Simulation summary

amorphous HfO2 with 6.7 OH per nm², full inhibitor layer of pinacolborane (bound by HBpin + H* → BC6H12O2* + H2), 1.19 nm² cell, 3.3 molecules per nm² / r2SCAN+rVV10 (remark: one patch of a glass that a learned potential made; sensitive to the site; the full layer is bonded otherwise than a lone molecule) / mean boron-oxygen bond length to the surface: 1.34 Å / mean Q_Bader of a molecule's largest adsorbed fragment: 0.80 e / Δμ per cell vs. the uninhibited surface (positive for positive end outward): 0.44 e Å